According to WC, YHOSe in P21/m (-1.5% (001) biaxial strain) has a calculated electronic band gap of 1.94 eV.
At the EV93 level, KAuC2 in P42/mmc (-2.4% (001) biaxial strain) shows a calculated electronic band gap of 2.16 eV.
According to DFT-HSE06, Nb4Rh4Sn3Sb in P-43m (+1% biaxial strain in (111), no Poisson relaxation) has a calculated electronic band gap of 0.00 eV.
At the HSEsol level, YGa3 in Pm-3m (on the lattice of YAl3) shows a calculated electronic band gap of 0.00 eV.